Computed values

[PBE+rVV10L] CoPt2Ni3, (100) film, about 13 Å thick (on the ordered crystal's own axes): electron work function = 5.26 eV
[LDA] CuPt-ordered Ga2PAs [R3m], (11-20) surface, 3.9 Å film (remark: doubtful: it includes the strain energy of another functional's geometry): surface energy γ = 0.73 J/m^2
[PBE] WSi2, (0001) film, about 9 Å thick: electron work function = 4.26 eV
[PET-OMat-S (machine-learned potential)] MgSe2Sr [R-3m], neutral Mg vacancy, under -1.5% of biaxial strain in the (0001) plane ({111} on the underlying cubic axes), 28-atom cell, from the pure elements: formation enthalpy = 4.55 eV
[PBEsol] PdSbSe [P213]: DOS within ~0.4 eV of EF = 0.400 states/eV per atom
[PBEsol] FeNi4Y [P-6m2]: formation energy from the elements = -0.24 eV atom⁻¹
[PBEsol] C3Ta2Zr [P2_1/m], (100) surface, 11.1 Å film: DOS within ~0.2 eV of EF = 0.325 states/eV per atom
[MACE-MPA-0 (machine-learned potential)] SbAs3Ta4O16 [P2]: formation energy from the elements = -2.33 eV atom⁻¹
[LDA] Al5Ni3 [C2/m], Ga-for-Al substitution (next to 7 Al and 5 Ni), 1 in 20: DOS within ~0.4 eV of EF = 0.404 states/eV per atom
[PBEsol] TaV [Cmmm], (100) surface, 8.0 Å film (remark: doubtful: it includes the strain energy of another functional's geometry): surface energy γ = 2.61 J/m^2
[GLLB-SC] Ga4SSe3 [Cm]: harmonic average of the effective mass of holes over crystal directions = 0.389 m0
[BLYP] LaNbO8Si2 [I-4m2]: formation energy from the elements = -2.85 eV atom⁻¹